Within the study of doping limits (r2SCAN, against HSE06's band edges), K3Zn3As2P (Cmcm) is found to have a p-type doping limit above the valence-band top of -0.80 eV and a n-type doping limit below the conduction-band bottom of -0.46 eV.
La2Y2O5Se (P-3m1) was studied in the study of doping limits (r2SCAN, against HSE06's band edges), where its p-type doping limit above the valence-band top equals -0.12 eV and its n-type doping limit below the conduction-band bottom equals -0.27 eV.
Hf4Se7S (P3m1) was studied in the study of doping limits (r2SCAN+rVV10, against HSE06's band edges), where its p-type doping limit above the valence-band top equals 0.01 eV and its n-type doping limit below the conduction-band bottom equals -0.98 eV.
Cd2Sn3O8 (P4332) was studied in the study of doping limits (r2SCAN, against HSE06's band edges), where its p-type doping limit above the valence-band top equals 2.53 eV and its n-type doping limit below the conduction-band bottom equals -1.48 eV.